Calculated properties

| compound | space group | case | theory | DOS near EF (about ±0.2 eV) [states/eV per atom] |
|---|---|---|---|---|
| MoCu6Al | P4/mmm | at the lattice parameters of MoNi6Al | LDA | 0.647 |